Relaxed structures from a DFT study of SiCl3 adsorbed on Si-terminated NiSi2(111) precovered with 5.2 Cl per nm²

They can include metastable forms and reference structures, such as a clean host or a free molecule. Learned potentials proposed many of the starting structures, and made any amorphous part.

A slab (Cl9Ni36Si73), relaxed in rev-vdW-DF2 with the first 54 atoms held:
118
Lattice="11.5344 0 0 -5.7672 9.9891 0 0 0 27.5" pbc="T T F"
Si 0 2.22 6
Si 3.845 2.22 6
Si 7.69 2.22 6
Si -1.922 5.55 6
Si 1.922 5.55 6
Si 5.767 5.55 6
Si -3.845 8.879 6
Si 0 8.879 6
Si 3.845 8.879 6
Ni 1.922 1.11 6.785
Ni 5.767 1.11 6.785
Ni 9.612 1.11 6.785
Ni 0 4.44 6.785
Ni 3.845 4.44 6.785
Ni 7.69 4.44 6.785
Ni -1.922 7.769 6.785
Ni 1.922 7.769 6.785
Ni 5.767 7.769 6.785
Si 0 0 7.57
Si 3.845 0 7.57
Si 7.69 0 7.57
Si -1.922 3.33 7.57
Si 1.922 3.33 7.57
Si 5.767 3.33 7.57
Si -3.845 6.659 7.57
Si 0 6.659 7.57
Si 3.845 6.659 7.57
Si 1.922 1.11 9.139
Si 5.767 1.11 9.139
Si 9.612 1.11 9.139
Si 0 4.44 9.139
Si 3.845 4.44 9.139
Si 7.69 4.44 9.139
Si -1.922 7.769 9.139
Si 1.922 7.769 9.139
Si 5.767 7.769 9.139
Ni 0 0 9.924
Ni 3.845 0 9.924
Ni 7.69 0 9.924
Ni -1.922 3.33 9.924
Ni 1.922 3.33 9.924
Ni 5.767 3.33 9.924
Ni -3.845 6.659 9.924
Ni 0 6.659 9.924
Ni 3.845 6.659 9.924
Si 0 2.22 10.709
Si 3.845 2.22 10.709
Si 7.69 2.22 10.709
Si -1.922 5.55 10.709
Si 1.922 5.55 10.709
Si 5.767 5.55 10.709
Si -3.845 8.879 10.709
Si 0 8.879 10.709
Si 3.845 8.879 10.709
Si -1.894 3.316 12.295
Si 1.944 3.314 12.303
Si 5.802 3.313 12.304
Si -3.808 6.645 12.3
Si 0.024 6.648 12.298
Si 3.875 6.634 12.295
Si -5.739 9.971 12.283
Si -1.893 9.981 12.291
Si 1.953 9.973 12.282
Ni 0.023 2.197 13.041
Ni 3.874 2.208 13.04
Ni 7.726 2.197 13.04
Ni -1.89 5.534 13.045
Ni 1.939 5.536 13.044
Ni 5.812 5.535 13.048
Ni -3.812 8.868 13.023
Ni 0.031 8.87 13.024
Ni 3.876 8.851 13.02
Si 9.643 1.078 13.833
Si 3.874 4.43 13.803
Si -1.89 7.763 13.833
Si 1.948 7.759 13.838
Si 5.804 7.759 13.838
Si 1.956 1.096 13.851
Si 5.795 1.097 13.852
Si 0.023 4.414 13.853
Si 7.729 4.413 13.854
Si 3.896 8.82 15.428
Si 0.023 2.18 15.481
Si 3.896 2.206 15.521
Si 7.767 2.179 15.48
Si -1.871 5.537 15.532
Si 1.945 5.517 15.526
Si 5.847 5.516 15.529
Si -3.781 8.872 15.466
Si 0.04 8.872 15.462
Ni 3.896 4.44 16.04
Ni 9.663 1.023 16.1
Ni 1.967 1.102 16.117
Ni 5.825 1.102 16.119
Ni 0.024 4.391 16.119
Ni 7.77 4.389 16.119
Ni 1.957 7.746 16.098
Ni 5.839 7.745 16.097
Ni -1.868 7.766 16.081
Si 3.897 6.654 16.948
Si -5.703 9.945 16.905
Si 1.956 9.944 16.904
Si -1.871 3.239 16.999
Si 1.98 3.322 16.965
Si 5.809 3.322 16.965
Si -3.779 6.648 16.978
Si 0.039 6.648 16.978
Si -1.872 9.975 17.005
Cl 2.131 3.536 19.022
Cl 5.655 3.538 19.023
Cl 3.896 6.769 19.023
Cl 3.889 0.027 19.088
Cl -3.804 6.686 19.054
Cl 0.059 6.683 19.055
Si 9.663 2.484 19.276
Cl -0.249 1.264 19.729
Cl 8.036 1.27 19.728
Cl -1.87 4.015 20.635

A slab (Cl9Ni36Si73), relaxed in rev-vdW-DF2 with the first 54 atoms held:
118
Lattice="11.5344 0 0 -5.7672 9.9891 0 0 0 27.5" pbc="T T F"
Si 0 2.22 6
Si 3.845 2.22 6
Si 7.69 2.22 6
Si -1.922 5.55 6
Si 1.922 5.55 6
Si 5.767 5.55 6
Si -3.845 8.879 6
Si 0 8.879 6
Si 3.845 8.879 6
Ni 1.922 1.11 6.785
Ni 5.767 1.11 6.785
Ni 9.612 1.11 6.785
Ni 0 4.44 6.785
Ni 3.845 4.44 6.785
Ni 7.69 4.44 6.785
Ni -1.922 7.769 6.785
Ni 1.922 7.769 6.785
Ni 5.767 7.769 6.785
Si 0 0 7.57
Si 3.845 0 7.57
Si 7.69 0 7.57
Si -1.922 3.33 7.57
Si 1.922 3.33 7.57
Si 5.767 3.33 7.57
Si -3.845 6.659 7.57
Si 0 6.659 7.57
Si 3.845 6.659 7.57
Si 1.922 1.11 9.139
Si 5.767 1.11 9.139
Si 9.612 1.11 9.139
Si 0 4.44 9.139
Si 3.845 4.44 9.139
Si 7.69 4.44 9.139
Si -1.922 7.769 9.139
Si 1.922 7.769 9.139
Si 5.767 7.769 9.139
Ni 0 0 9.924
Ni 3.845 0 9.924
Ni 7.69 0 9.924
Ni -1.922 3.33 9.924
Ni 1.922 3.33 9.924
Ni 5.767 3.33 9.924
Ni -3.845 6.659 9.924
Ni 0 6.659 9.924
Ni 3.845 6.659 9.924
Si 0 2.22 10.709
Si 3.845 2.22 10.709
Si 7.69 2.22 10.709
Si -1.922 5.55 10.709
Si 1.922 5.55 10.709
Si 5.767 5.55 10.709
Si -3.845 8.879 10.709
Si 0 8.879 10.709
Si 3.845 8.879 10.709
Si -1.891 3.315 12.294
Si 1.957 3.317 12.283
Si 5.794 3.308 12.298
Si -3.82 6.641 12.304
Si 0.035 6.642 12.283
Si 3.879 6.643 12.295
Si -5.742 9.971 12.303
Si -1.908 9.962 12.295
Si 1.948 9.967 12.299
Ni 0.04 2.212 13.027
Ni 3.87 2.194 13.022
Ni 7.72 2.199 13.036
Ni -1.88 5.537 13.029
Ni 1.962 5.534 13.041
Ni 5.793 5.524 13.042
Ni 0.023 8.857 13.023
Ni 3.87 8.858 13.043
Ni -3.832 8.852 13.06
Si 1.951 1.087 13.848
Si 5.791 1.087 13.82
Si 9.655 1.095 13.814
Si 3.877 4.412 13.842
Si 7.729 4.429 13.815
Si -1.897 7.752 13.85
Si 1.947 7.754 13.841
Si 0.038 4.425 13.851
Si 5.782 7.74 13.875
Si 0.058 2.2 15.464
Si 3.891 2.166 15.464
Si 7.745 2.191 15.516
Si -1.857 5.518 15.466
Si 2.003 5.532 15.457
Si 5.813 5.5 15.528
Si -3.833 8.824 15.545
Si 3.877 8.849 15.53
Si 0.029 8.851 15.463
Ni 1.968 1.067 16.112
Ni 5.816 1.073 16.065
Ni 9.682 1.093 16.057
Ni 0.084 4.425 16.127
Ni 3.901 4.373 16.104
Ni 7.764 4.415 16.058
Ni -1.884 7.736 16.114
Ni 5.763 7.704 16.146
Ni 1.946 7.753 16.105
Si 1.978 3.277 16.904
Si 0.032 6.643 16.904
Si 1.973 9.987 16.95
Si -1.852 3.309 16.963
Si 5.846 3.281 16.953
Si -3.796 6.613 16.985
Si 3.82 6.582 17.038
Si -5.73 9.963 16.983
Si -1.864 9.961 16.981
Cl 7.878 0.157 19.014
Cl 6.051 3.319 19.017
Cl -1.756 3.362 19.038
Cl 0.081 0.012 19.058
Cl 3.946 0 19.063
Cl -3.741 6.635 19.061
Si 3.156 6.201 19.353
Cl 2.895 4.194 19.831
Cl 1.288 6.979 19.836
Cl 4.514 6.981 20.672
